{"formula": "a bilayer of GaSe-type GaInS2 (S-In-Ga-S from the bottom) on PtSe2 with its upper layer shifted 5/12 of the cell's long diagonal from AbC CbbC stacking", "case": "sites lettered from the bottom, anions in capitals, strained to a common lattice, AbC AccA is at 1/3", "xc": "r2SCAN+rVV10", "remark": "not checked against measurements", "energy relative to AbC AccA stacking [meV per unit cell]": 9.72, "interlayer spacing between the facing atomic planes [Å]": 3.145, "electrostatic potential step (vacuum above minus below) [mV]": 479.3}
{"formula": "bilayer of GaSe-type Ga2SSe (Se-Ga-Ga-S from the bottom) on ZrS2 in AbC BaaB stacking", "case": "sites lettered from the bottom, anions in capitals, strained to a common lattice", "xc": "rev-vdW-DF2", "remark": "not checked against measurements; sensitive to the choice of valence shells", "energy relative to AbC AccA stacking [meV per unit cell]": 17.03, "interlayer spacing between the facing atomic planes [Å]": 3.152}
{"formula": "antiparallel bilayer of GaSe-type AlS on PtS2 midway between AbC AccA and AbC BaaB stacking", "case": "sites lettered from the bottom, anions in capitals, strained to a common lattice", "xc": "LDA", "remark": "not checked against measurements", "energy relative to AbC AccA stacking [meV per unit cell]": 20.65, "interlayer spacing between the facing atomic planes [Å]": 3.048, "electrostatic potential step (vacuum above minus below) [mV]": 203.8}
{"formula": "antiparallel bilayer of GaSe-type AlSe on PtSe2 with its upper layer shifted 5/12 of the cell's long diagonal from AbC CbbC stacking", "case": "sites lettered from the bottom, anions in capitals, strained to a common lattice, AbC AccA is at 1/3", "xc": "r2SCAN+rVV10", "remark": "not checked against measurements", "energy relative to AbC AccA stacking [meV per unit cell]": 8.60, "interlayer spacing between the facing atomic planes [Å]": 3.300, "electrostatic potential step (vacuum above minus below) [mV]": 205.8}
{"formula": "bilayer of GaSe-type GaInSe2 (Se-Ga-In-Se from the bottom) on ZrSe2 in AbC BaaB stacking", "case": "sites lettered from the bottom, anions in capitals, strained to a common lattice", "xc": "HSE06-D3(BJ) on r2SCAN+rVV10 geometries", "remark": "not checked against measurements; sensitive to the layer spacing, which this method didn't relax", "energy relative to AbC AccA stacking [meV per unit cell]": 17.06}
{"formula": "antiparallel bilayer of GaSe-type InS on ZrSe2 midway between AbC AccA and AbC BaaB stacking", "case": "sites lettered from the bottom, anions in capitals, strained to a common lattice", "xc": "optB86b-vdW", "remark": "not checked against measurements; sensitive to the choice of valence shells", "energy relative to AbC AccA stacking [meV per unit cell]": 21.36, "interlayer spacing between the facing atomic planes [Å]": 3.124}
{"formula": "bilayer of GaSe-type GaInS2 (S-Ga-In-S from the bottom) on ZrS2 midway between AbC AccA and AbC BaaB stacking", "case": "sites lettered from the bottom, anions in capitals, strained to a common lattice", "xc": "rev-vdW-DF2", "remark": "not checked against measurements", "energy relative to AbC AccA stacking [meV per unit cell]": 18.86, "interlayer spacing between the facing atomic planes [Å]": 3.132, "electrostatic potential step (vacuum above minus below) [mV]": -347.5}